Calculated properties

Al2TiCl8 (space group C2/c) by r2SCAN+U+rVV10 → magnetic moment 0.0 μB/atom
tetragonal Sr<sub>5</sub>Ga<sub>2</sub>As (space group I4/mcm) by DFT-r2SCAN → magnetic moment 0.3 μB/atom